We ran r2SCAN with HSE06 band edges on a Li interstitial (Liᵢ) in B-type O₃Sc₂ (space group C2/m, #12) (remark: further charges may be stable) and found that its unpaired electrons (charge +1) is 0.00 and its unpaired electrons (charge 0) is 1.